DFT results

Crystal, Symmetry, Case, Method, Result
TiNbGe2, Cmmm, +1.2% shear strain between [010] and [001], LDA, calculated band gap 0.0 eV
Al₄As₃Sb, Pmm2, "-2.4% biaxial strain parallel to (100), zero out-of-plane strain", PET-MAD-S 1.6 (machine-learned potential), "energy relative to the unstrained cell 13.92 meV/atom; mean in-plane stress, positive in tension -4.001 GPa"